r2SCAN meta-GGA predicts that intermetallic TaAl (Cmcm, no. 63) has a mean atoms-in-molecules (AIM) basin volume for Ta of 18.8 Å3 and a mean atoms-in-molecules (AIM) basin volume for Al of 14.3 Å3. r2SCAN meta-GGA predicts that Ca13Pt2 (P-1) has a mean atoms-in-molecules (AIM) basin volume for Ca of 33.1 Å3 and a mean atoms-in-molecules (AIM) basin volume for Pt of 68.5 Å3. r2SCAN meta-GGA gives intermetallic Pd2GaAl8 (C2/m, no. 12) a mean atoms-in-molecules (AIM) basin volume for Pd of 29.4 Å3, a mean atoms-in-molecules (AIM) basin volume for Ga of 22.2 Å3 and a mean atoms-in-molecules (AIM) basin volume for Al of 11.4 Å3. r2SCAN meta-GGA predicts that intermetallic BaPt4Ga4 (P42/nmc, no. 137) has a mean atoms-in-molecules (AIM) basin volume for Ba of 24.3 Å3, a mean atoms-in-molecules (AIM) basin volume for Pt of 23.5 Å3 and a mean atoms-in-molecules (AIM) basin volume for Ga of 13.7 Å3.